Calculated properties

Crystal & System & Functional & Remark & Lower limit of log10 of the uptake rate on Mo(110) over that on nitrided HfO2 (550 °C) & Upper limit of log10 of the uptake rate on Mo(110) over that on nitrided HfO2 (550 °C) \\
\hline
bare Mo(110) versus aminated monoclinic HfO2(001), with 3.8 bridging NH2 and 3.8 bridging OH per nm² & initial uptake of MoF6 with no inhibitor, precursor gas at 10 Pa & transition-state theory on r²SCAN+rVV10 (no better than guessing on published processes) & this method missed its lab check on sticking probabilities; first steps on ideal surfaces, not a film's selectivity; the limits are for a further step that takes 1 s or no time; the slab has a lower form; this approach missed its lab check on selectivity; uptake on Mo(110) may be too high & 0.0 & 1.1 \\